Simulation summary

| compound | space group | method | N(E) within ~0.4 eV of E_F [states/eV per atom] | spin polarization P close to the Fermi level [%] | maximum site-projected spin moment [Bohr magnetons] |
|---|---|---|---|---|---|
| AuRhFe₂ | #12 | DFT (PBEsol) | 0.832 | -31.08 | 2.903 |